DFT results

* Si(100)-2×1 with the dangling bond of every dimer atom saturated by one Cl, etch step (*Si)2(*SiCl)SiCl + HF(g) → (*Si)2SiClF + *SiHCl (HF breaking the Si-Si dimer bond), 1.18 nm² slab model: HSE06-D3(BJ)//r²SCAN+rVV10 with a ωB97M-V cluster correction (remark: r2SCAN+rVV10 missed its lab check on barriers) ΔE‡ relative to the adsorbed reactants 1.79 eV, energy of the transition state with respect to the infinitely separated reactants 1.66 eV, reverse barrier height 2.29 eV
* SiOCH, modeled as methylated amorphous SiO2 with 2.8 Si-CH3 and 1.4 OH per nm², reaction O-H* + SiMe2(nBu)(NMe2) → O-SiMe2(nBu)* + HNMe2 (SiMe2(nBu)(NMe2) = butyl(dimethylamino)dimethylsilane), slab cell with a surface area of 1.45 nm²: optB88-vdW//r²SCAN+rVV10 (remark: r2SCAN+rVV10 missed its lab check on barriers; one patch of a glass that a learned potential made; the slab may have a lower form) transition-state energy relative to the adsorbed state 0.52 eV, energy of the transition state with respect to the separated reactants -0.80 eV